tetragonal Cu1 F4 K2 in I4/mmm was studied in r2SCAN+rVV10, where its crystallographic density D_x equals 3.45 g cm⁻³, its energy relative to competing phases equals 14 meV per atom, its cohesion energy equals 3.94 eV/atom and its DOS(E_F) equals 0.12 per eV per atom. Measurements on it find a density of 3.29 g/cm³. cubic Ni1 Sb1 V6 in Pm3̄ was studied in r²SCAN, where its crystallographic density D_x equals 7.31 g cm⁻³, its energy relative to competing phases equals 99 meV per atom, its cohesion energy equals 4.53 eV/atom and its DOS(E_F) equals 0.81 per eV per atom. Within r²SCAN, monoclinic Cs3 Ni1 S3 in C2/m is found to have a crystallographic density D_x of 3.83 g cm⁻³ and a cohesion energy of 3.25 eV/atom. Within r²SCAN, tetragonal Co2 Na1 S2 in I4/mmm is found to have a crystallographic density D_x of 4.04 g cm⁻³, an energy relative to competing phases of 60 meV per atom, a cohesion energy of 3.93 eV/atom and a DOS(E_F) of 0.34 per eV per atom. Rb2KCoF6 in P-1 was studied in r2SCAN+U, where its crystallographic density D_x equals 3.70 g cm⁻³ and its energy relative to competing phases equals 13 meV per atom. tetragonal Ag2 S1 in P4₂/nnm was studied in r2SCAN+D4, where its crystallographic density D_x equals 6.03 g cm⁻³ and its energy relative to competing phases equals 63 meV per atom. Experiment gives Ag2 S1 (β, acanthite, P21/c) a density of 7.326 g/cm³. Within r²SCAN, orthorhombic Ca6 Mg1 Ni1 Sn1 in Immm (nonmagnetic calculation) is found to have a crystallographic density D_x of 2.53 g cm⁻³, a cohesion energy of 2.68 eV/atom and a DOS(E_F) of 0.852 per eV per atom. Within r²SCAN, hexagonal C1 O1 Ti2 in P6₃/mmc is found to have a crystallographic density D_x of 5.11 g cm⁻³, an energy relative to competing phases of -47 meV per atom, a cohesion energy of 6.90 eV/atom and a DOS(E_F) of 0.33 per eV per atom. Within r2SCAN+U, Na3Fe2O5 in P1 is found to have a crystallographic density D_x of 4.01 g cm⁻³. rhombohedral H1 Na1 S1 in R3m was studied in r²SCAN, where its crystallographic density D_x equals 1.83 g cm⁻³ and its cohesion energy equals 2.93 eV/atom. As measured, H1 Na1 S1 (R-3m) has a density of 1.79 g/cm³ (298 K). cubic B2 Be3 Si1 in Pn3̄m was studied in GGA-PBE, where its crystallographic density D_x equals 2.48 g cm⁻³, its energy relative to competing phases equals 35 meV per atom, its cohesion energy equals 4.72 eV/atom and its DOS(E_F) equals 0.06 per eV per atom. Within r²SCAN, tetragonal Co1 H4 Ti1 in P4/mmm is found to have a crystallographic density D_x of 5.01 g cm⁻³, an energy relative to competing phases of 105 meV per atom, a cohesion energy of 3.29 eV/atom and a DOS(E_F) of 0.23 per eV per atom. Within r2SCAN+U, monoclinic In2 Ni5 O16 Si4 in C2/m is found to have a crystallographic density D_x of 5.43 g cm⁻³ and an energy relative to competing phases of 77 meV per atom. cubic Mn7 O8 in Fm3̄m was studied in r2SCAN+U, where its crystallographic density D_x equals 5.01 g cm⁻³. Within GGA-PBE, tetragonal Co2 Fe2 La1 in I4/mmm is found to have a crystallographic density D_x of 7.60 g cm⁻³, an energy relative to competing phases of 99 meV per atom, a cohesion energy of 4.80 eV/atom and a DOS(E_F) of 0.71 per eV per atom. cubic Cs1 F6 In1 Mn1 in F4̄3m was studied in r2SCAN+U, where its crystallographic density D_x equals 4.51 g cm⁻³ and its energy relative to competing phases equals 41 meV per atom. Within r²SCAN, orthorhombic Li1 Mn1 O4 V1 in Cmcm is found to have a crystallographic density D_x of 3.76 g cm⁻³ and a cohesion energy of 5.42 eV/atom. Within r²SCAN, tetragonal F6 In1 K1 Zn2 in P4/mmm is found to have a crystallographic density D_x of 4.87 g cm⁻³, an energy relative to competing phases of 35 meV per atom and a cohesion energy of 3.68 eV/atom. PbI2 in P21/c was studied in GGA-PBE, where its crystallographic density D_x equals 5.74 g cm⁻³, its energy relative to competing phases equals 49 meV per atom and its cohesion energy equals 2.48 eV/atom. Experiment gives PbI2 (P-3m1) a cohesive energy of 1.97 eV per atom. Experiment gives PbI2 (hexagonal (brucite type), P-3m1) a density of 6.16 g/cm³. monoclinic Cd3 Ga1 Sb3 in Cm was studied in r2SCAN+rVV10, where its crystallographic density D_x equals 6.20 g cm⁻³, its energy relative to competing phases equals 140 meV per atom, its cohesion energy equals 2.17 eV/atom and its DOS(E_F) equals 0.24 per eV per atom. Within r2SCAN+U, orthorhombic K2 O10 P1 V3 in Pna2₁ is found to have a crystallographic density D_x of 3.11 g cm⁻³ and an energy relative to competing phases of 6 meV per atom. Within r2SCAN+U, trigonal Fe1 Mo2 O8 Rb1 in P3̄m1 is found to have a crystallographic density D_x of 3.64 g cm⁻³ and an energy relative to competing phases of -12 meV per atom. orthorhombic Fe1 O3 Sc1 in Pnma was studied in r2SCAN+rVV10, where its crystallographic density D_x equals 4.50 g cm⁻³ and its cohesion energy equals 6.33 eV/atom. monoclinic Li10 Pb3 Zn7 in C2 was studied in r²SCAN, where its crystallographic density D_x equals 5.83 g cm⁻³, its energy relative to competing phases equals 16 meV per atom, its cohesion energy equals 2.00 eV/atom and its DOS(E_F) equals 0.20 per eV per atom. monoclinic F1 Gd1 O3 Se1 in P2₁/m was studied in r²SCAN, where its crystallographic density D_x equals 4.82 g cm⁻³, its energy relative to competing phases equals 27 meV per atom and its cohesion energy equals 5.17 eV/atom. rhombohedral Cr1 Cu1 Se2 in R3m was studied in r2SCAN+rVV10, where its crystallographic density D_x equals 6.03 g cm⁻³, its energy relative to competing phases equals 42 meV per atom and its cohesion energy equals 3.90 eV/atom. Within optB86b-vdW, NbI5 in P63/mmc is found to have a crystallographic density D_x of 4.32 g cm⁻³ and an energy relative to competing phases of 98 meV per atom. Measurements on NbI5 (phase not stated) find a density of 5.11 g/cm³. Within GGA-PBE, MnAlSi in P4/mmm is found to have a crystallographic density D_x of 4.98 g cm⁻³, a cohesion energy of 4.29 eV/atom and a DOS(E_F) of 0.23 per eV per atom. Within r2SCAN+rVV10, tetragonal Au2 Mg1 O4 in I4₁/a is found to have a crystallographic density D_x of 7.29 g cm⁻³ and a cohesion energy of 3.75 eV/atom. Within r2SCAN+U+rVV10, monoclinic Ca1 Mn2 O4 in P2₁/m is found to have a crystallographic density D_x of 4.73 g cm⁻³. Measurements on Ca1 Mn2 O4 (marokite, Pbcm) find a density of 4.64 g/cm³ (single crystal). Within optB86b-vdW, rhombohedral Br1 H1 Si6 in R3m is found to have a crystallographic density D_x of 2.47 g cm⁻³ and an energy relative to competing phases of 32 meV per atom. tetragonal B2 Mg1 Se4 in I4̄ was studied in r2SCAN+rVV10, where its crystallographic density D_x equals 4.42 g cm⁻³, its energy relative to competing phases equals 59 meV per atom and its cohesion energy equals 4.11 eV/atom.